Computed values

r2SCAN run on TiNiIr in No. 194 finished: ρ (I ∥ a) at 300 K = 28 μΩ·cm, ρc(300 K) = 20 μΩ·cm
r²SCAN with spin–orbit coupling run on DyPt3B in P4mm, electrons (remark: The undoped crystal's own electrons and holes change the coefficient by 10 μV/K or more up to 10²¹ per cm³ at 300 K, up to 10²¹ at 600 K and up to 10²¹ at 900 K, and the second set's often at heavier doping and lower temperature too. Those values hang on the overlap, and on giving electrons and holes the same relaxation time. r2SCAN can close a real gap. In the DFT code and without spin-orbit coupling, HSE06 gives these bands no gap) finished: absolute Seebeck coefficient S(T = 900 K) at doping level N = 1e+18 cm⁻³ = 0 μV K⁻¹, absolute Seebeck coefficient S(T = 900 K) at doping level N = 1e+19 cm⁻³ = 0 μV K⁻¹, absolute Seebeck coefficient S(T = 900 K) at doping level N = 1e+20 cm⁻³ = -1 μV K⁻¹, absolute Seebeck coefficient S(T = 900 K) at doping level N = 1e+21 cm⁻³ = -5 μV K⁻¹
r2SCAN run on CaAl2O4 in P21/m finished: high-frequency edge of the phonon DOS = 843 cm⁻¹, maximum ωLO(Γ) = 843 cm⁻¹, average phonon wavenumber = 445 cm⁻¹, Debye temperature ΘD based on the mean phonon frequency ⟨ω⟩ = 853 K, largest phonon DOS gap = 0 cm⁻¹, vibrational zero-point energy = 82.7 meV atom⁻¹
r2SCAN run on SrAl2SiO3N2 in No. 19 (remark: signs depend on the cell's orientation) finished: purely electronic Pockels coefficient r52 = 0.29 pm/V, purely electronic Pockels coefficient r41 = 0.29 pm/V, purely electronic Pockels coefficient r63 = 0.28 pm/V